formula & system & functional & remark & result \\
\hline
(La, Na) co-doped BaTiO3 perovskite (1 La and 1 Na on Ba sites per 8 f.u.) & minimum-energy configuration among those examined, no residual stress, sp. gr. Cm & r2SCAN+rVV10 & not checked against measurements & mean Ti–X distance (X = bonded atom) 1.955 angstrom; shortest Ti–ligand distance 1.856 angstrom; effective coordination number (ECoN) of Ti 5.4; maximum Ti displacement from the ideal position 0.19 angstrom; maximum O displacement from the ideal position 0.12 angstrom \\
α-PbO2-type TiO2 with 1 Pb for Ti and 2 F for O in 16 formula units & lowest arrangement found, stress-free, space group P1 & r2SCAN+rVV10 & not checked against measurements; the α-PbO2-type cell is partly reconstructed; the α-PbO2-type cell's phonons weren't tested & mean Ti–X distance (X = bonded atom) 1.936 angstrom; effective coordination number (ECoN) of Ti 5.3; mean Pb–X distance (X = bonded atom) 2.357 angstrom; effective coordination number (ECoN) of Pb 6.2 \\